Formula & Symmetry & System & Method & Theoretical energy gap [eV] \\
\hline
GeSb2Se4 & I-4m2, tetragonal & external pressure of 6 GPa & PW91 & 0.00 \\
TiVO3 & R-3, rhombohedral & -1% (11-20) biaxial strain & WC & 0.22 \\
Pb2HfTiO6 & R3m & - & PBE & 2.60 \\
ordered Ge0.25Si0.75O2 & C2, monoclinic & (001) biaxial strain, ε∥ = +1%, ε⊥ = 0 & HSE06@PBE & 6.55 \\